First-principles data

* Ga2PAs (Pmc21): DFT (PBEsol) mean atomic volume 21.3 A^3/atom
* Al4InCuY (P4/mmm, No. 123): DFT (PBEsol) calculated band gap 0.00 eV